rhombohedral Zr3VTe8 (R-3m) | r2SCAN+D3(BJ) | D(E) averaged from about 0.4 eV below to about 0.4 eV above E_F: 0.384 states/eV per atom
trigonal Hf3Zr3VBi2 (P31m), neutral interstitial vanadium, 27-atom cell, from the pure elements | BLYP (remark: doubtful: it includes the strain energy of another functional's geometry) | defect formation enthalpy ΔH_f: 2.90 eV